Computed values

IrLa5Ru2 (I4/mcm) was studied in r2SCAN meta-GGA, where its DOS at the Fermi level (SOC included) equals 0.80 per eV per atom and its binding energy per atom relative to free atoms (SOC included) equals 5.10 eV/atom. Within r2SCAN+rVV10, CLa6P2S3 (C2/m) is found to have an elastic constant C11 of 178 GPa, an elastic constant C12 of 33.1 GPa, an elastic constant C13 of 39.1 GPa, an elastic constant C22 of 147 GPa, an elastic constant C23 of 74.5 GPa and an elastic constant C33 of 139 GPa. Mg2Mn12P7 (P-6) was studied in r2SCAN meta-GGA, where its net magnetization equals 0.00 Bohr magnetons per atom. Within r2SCAN meta-GGA, PdSc2 (Pnma) is found to have an avg. Bader vol. (Sc) of 13.0 Å3 and an avg. Bader vol. (Pd) of 35.4 Å3. S6Sr2UV (P-1) was studied in r2SCAN meta-GGA, where its effective mass of holes at 10° to the bc-plane normal equals 1.1 m_0, its hole effective mass along a direction 16° from [01−1] equals 1.4 m_0 and its hole effective mass along a direction 13° from [011] equals 3.8 m_0. Within r2SCAN meta-GGA, Hf4N2PSn (P-6m2) is found to have an avg. Bader vol. (Hf) of 13.2 Å3, an avg. Bader vol. (Sn) of 26.9 Å3, an avg. Bader vol. (P) of 20.4 Å3 and an avg. Bader vol. (N) of 12.5 Å3. Cu2GaZr2 (Immm) was studied in r2SCAN meta-GGA, where its ⟨q_Bader⟩(Zr) equals 1.33 e, its ⟨q_Bader⟩(Cu) equals -1.03 e and its ⟨q_Bader⟩(Ga) equals -0.60 e. Ir2ScTi2 (Cmcm) was studied in r2SCAN meta-GGA, where its theoretical E_gap with SO coupling equals 0.00 eV. Cl2Co3O10Se4 (C2/m) was studied in r2SCAN+U, where its ΔE_f equals -1.03 eV/atom. Br8PaSn2 (C2/m) was studied in r2SCAN+rVV10, where its VB1–VB2 splitting in the spin channel of the VBM equals 1.68 eV and its energy offset to the valence-band maximum of the other spin channel equals 1.68 eV. Within r2SCAN+rVV10 shifted to the HSE06 gap, Na4Sb2Sr (R-3m) is found to have a long-wavelength refractive index of 2.85, an electronic dielectric constant of 8.13, a n(589 nm) of 3.68, a long-wavelength birefringence of 0.034, a birefringence value (Δn) at λ = 589 nm of 0.008 and an E_onset (direct absorption, α = 1/μm) of 1.47 eV. Within r2SCAN meta-GGA, Pt4Zn9Zr11 (Cmmm) is found to have an avg. Bader vol. (Zr) of 15.8 Å3, an avg. Bader vol. (Pt) of 24.3 Å3 and an avg. Bader vol. (Zn) of 19.5 Å3.